Computed values

[rev-vdW-DF2] CCO adsorbed on Ir(111) precovered with 3.9 CO per nm², 1.03 nm² cell: shortest C–Ir bond length between adsorbate and surface = 2.06 Å, C–C bond length in the adsorbate = 1.34 Å, internal C-O bond length of the adsorbate = 1.16 Å